{"compound": "Sb3AsS2Se4", "space_group": "Cm", "method": "rVV10", "remark": "doubtful: the cell and its end members may not have kept one structure", "mixing enthalpy with respect to R-3m Sb2SSe2 and R-3m As2SSe2 [meV atom⁻¹]": 7.773}
{"compound": "SbAs3S2Se4", "space_group": "Cm", "method": "SCAN0", "remark": "doubtful: it includes the strain energy of another functional's geometry", "mixing enthalpy with respect to R-3m Sb2SSe2 and R-3m As2SSe2 [meV atom⁻¹]": -17.84}